Formula & Case & Functional & Remark & Result \\
\hline
vapor-phase conversion of W(CO)$_5$ into WH(PH$_2$)(CO)$_5$ via PH$_3$ oxidative addition & - & PBE0-D3(BJ) on a saddle from the learned potential OrbMol-v2 & not checked against measurements; DFT didn't confirm this saddle & TS electronic energy relative to the isolated reactants (singlet surface, step 2 of 2) -26.8 kJ mol⁻¹ \\
homogeneous gas-phase protolytic reaction between RhH(CO)$_4$ and CH$_3$SH producing Rh(CH$_3$S)(CO)$_4$ and H$_2$ & - & PW6B95-D3(BJ) on a saddle from the learned potential OrbMol-v2 & not checked against measurements; DFT didn't confirm this saddle & singlet TS electronic energy with respect to the isolated reactants 269.1 kJ mol⁻¹ \\
vapor-phase ligand metathesis of MoO$_2$(C$_2$H$_5$)Cl with Zn(C$_2$H$_5$)$_2$ giving MoO$_2$(C$_2$H$_5$)$_2$ and Zn(C$_2$H$_5$)Cl & - & ωB97M-V on a saddle from the learned potential OrbMol-v2 & not checked against measurements; DFT didn't confirm this saddle & singlet TS electronic energy with respect to the isolated reactants -24.2 kJ mol⁻¹ \\
insertion reaction B(CH$_3$)$_3$ + SiF$_2$ → CH$_3$B(CH$_3$)SiF$_2$CH$_3$ in the gas phase & - & PW6B95-D3(BJ) on a saddle from the learned potential OrbMol-v2 & not checked against measurements; DFT didn't confirm this saddle & singlet TS electronic energy with respect to the isolated reactants -15.9 kJ mol⁻¹ \\
the gas-phase abstraction Ru(C2H5)Cp(CO)2 + O → Ru(CH3CH)Cp(CO)2 + OH & - & PBE0-D3(BJ) on a saddle from the learned potential OrbMol-v2 & not checked against measurements; DFT didn't confirm this saddle & ZPE-uncorrected energy of TS 2 of 2 relative to separated reactants, triplet path -37.6 kJ mol⁻¹ \\
gas-phase reaction between SiH$_2$I$_2$ and atomic F yielding SiHI$_2$ and HF by abstraction & - & PBE0-D3(BJ) on a saddle from the learned potential OrbMol-v2 & not checked against measurements; DFT didn't confirm this saddle & relative electronic energy of the doublet TS (separated reactants = 0) -1.2 kJ mol⁻¹ \\
the gas-phase oxygen transfer Co(CO)2(NO) + N2O → CoO(CO)2(NO) + N2 & - & r²SCAN-D4 on a saddle from the learned potential OrbMol-v2 & not checked against measurements; DFT didn't confirm this saddle; spin-contaminated; a far lower saddle may exist & TS electronic energy relative to the isolated reactants (singlet surface, step 1 of 2) 137.2 kJ mol⁻¹ \\
gas-phase ligand exchange Ir(acac)(CO)2 + Zn(C2H5)2 → Ir(C2H5)(CO)2 + Zn(C2H5)(acac) & acac: acetylacetonate & r²SCAN-D4 on a saddle from the learned potential OrbMol-v2 & not checked against measurements; DFT didn't confirm this saddle & singlet TS electronic energy with respect to the isolated reactants -20.8 kJ mol⁻¹ \\
vapor-phase ligand metathesis of RhH$_2$Cl with BH$_3$ giving RhH$_3$ and BH$_2$Cl & - & r²SCAN-D4 on a saddle from the learned potential OrbMol-v2 & not checked against measurements; DFT didn't confirm this saddle & singlet TS electronic energy with respect to the isolated reactants -136.7 kJ mol⁻¹ \\
gas-phase ligand exchange between IrF$_6$ and Al(N(CH$_3$)$_2$)3 to form Ir(N(CH$_3$)$_2$)F$_5$ and Al(N(CH$_3$)$_2$)2F & - & PBE0-D3(BJ) on a saddle from the learned potential OrbMol-v2 & not checked against measurements; DFT didn't confirm this saddle; strong spin-orbit coupling is left out & transition-state electronic energy relative to the separated reactants (quartet path, step 1 of 2) -279.1 kJ/mol; transition-state electronic energy relative to the separated reactants (quartet path, step 2 of 2) -269.6 kJ/mol \\
vapor-phase ligand metathesis of Al(C$_2$H$_5$)$_2$(CH$_3$) with Zn(C$_2$H$_5$)$_2$ giving Al(C$_2$H$_5$)$_3$ and Zn(C$_2$H$_5$)(CH$_3$) & - & r²SCAN-D4 on a saddle from the learned potential OrbMol-v2 & not checked against measurements; DFT didn't confirm this saddle & singlet TS electronic energy with respect to the isolated reactants -67.3 kJ mol⁻¹ \\
the gas-phase protolysis RhF6 + (CH3)2NNH2 → Rh(CH3N(CH3)NH)F5 + HF & - & r²SCAN-D4 on a saddle from the learned potential OrbMol-v2 & not checked against measurements; DFT didn't confirm this saddle & transition-state electronic energy relative to the separated reactants (quartet path) -161.2 kJ/mol \\